Simulation summary

DFT-r2SCAN gives the (11-20) surface of YCo5 [P6/mmm] a work function of 3.97 eV.
r2SCAN+rVV10 predicts that the (2 1 0) orthorhombic TaRu2 surface [Pnma] has a work function of 4.72 eV.
r2SCAN+rVV10 gives the (1 0 0) monoclinic Pd3AgBi surface [P21/m] a work function of 4.42 eV.
DFT-r2SCAN predicts that the (1 1 4) orthorhombic La3Ag2Zn2Si4 surface [Immm] has a work function of 3.70 eV.
DFT-PBEsol predicts that the (2 0 -1) monoclinic Bi5Cu4S10 surface [C2/m] has a work function of 5.10 eV.
DFT-r2SCAN gives the (1 1 2) tetragonal NdAg8Zn4 surface [I4/mmm] a work function of 3.93 eV.
DFT-r2SCAN predicts that the (1 0 1) tetragonal Nb5Ge3 surface [I4/mcm] has a work function of 4.02 eV.
r2SCAN+rVV10 predicts that the (1 1 0) tetragonal NaIn2Ga surface [P4/mmm] has a work function of 3.54 eV.
DFT-r2SCAN gives the (2 2 1) orthorhombic Fe5Ga3 surface [Cmmm] a work function of 4.65 eV.
DFT-r2SCAN predicts that the (0 1 1) orthorhombic Sc5In2O2 surface [Imma] has a work function of 3.54 eV.
DFT-r2SCAN gives the (10-11) rhombohedral Ti3Co4Zn surface [R-3m] a work function of 4.16 eV.
r2SCAN+rVV10 gives the (20-1) surface of Nb2CuSi2 [C2/m] a work function of 4.53 eV.
DFT-r2SCAN gives the (20-1) surface of La3Cu2 [C2/m] a work function of 2.56 eV.
DFT-r2SCAN gives the (1 1 0) tetragonal Pr2PdGa7 surface [P-4m2] a work function of 3.81 eV.
r2SCAN+rVV10 gives the (0001) surface of Sn2Te3 [P-3m1] a work function of 4.91 eV.
DFT-r2SCAN predicts that the (1 0 7) tetragonal Ta3W4 surface [I4/mmm] has a work function of 4.84 eV.